ordered Mg0.5Zn0.5O (P-4m2, no. 115), -1.5% biaxial strain in the (001) plane / HSE06 / calculated band gap 3.42 eV [measured: Mg0.5Zn0.5O (alloy): band gap = 4.5 eV (film, metastable solid solution)]
ordered Cd0.5Hg0.5Se0.5S0.5 (Cc, no. 9) / HISS / harmonic mean of the directional hole effective masses 0.278 m0 / mixing energy relative to CdHgSe2 and CdHgS2 in the I-42d structure 3.433 meV/atom
Sc4PAsBiSb (P2/m) / r2SCAN / mean atomic volume 22.7 Å³/atom
TaCdI4 (C2/m) / rVV10 / near-Fermi-level density of states (DOS, window half-width ≈ 0.2 eV) 0.592 states/eV per atom / VRH shear modulus G 9.09 GPa / Hill Young's modulus E_H 22.75 GPa / polycrystalline Poisson's ratio ν (Hill average) 0.251
YCoAl5 (P4/mmm, no. 123), +1% uniaxial strain along [100] / r2SCAN / softest optical mode frequency at q = 0 (negative if unstable) 160.2 1/cm
Li3BaSr2P3 (R32, no. 155) / PBEsol (remark: doubtful) / ε(0) 22.7
MnPd2Ga (Fm-3m) / PBEsol / mean atomic volume 14.2 Å³/atom
AgAlGeO4 (I-4, no. 82) / PBEsol (remark: doubtful) / harmonic mean of the directional hole effective masses 3.365 m0
SrOBr (C2/m, no. 12) / PET-MAD-S 1.6+D3(BJ) (machine-learned potential) / softest optical mode frequency at q = 0 (negative if unstable) 62.38 1/cm
Ni2Zn2Ge (P-3m1, no. 164) / HSE06 / near-Fermi-level density of states (DOS, window half-width ≈ 0.2 eV) 0.338 states/eV per atom
MoPt (Pmma, no. 51) / EAM (force field) / mean atomic volume 16.0 Å³/atom
YHfRuAg (P4mm) / PET-MAD-S 1.6 (machine-learned potential) / B_0 99 GPa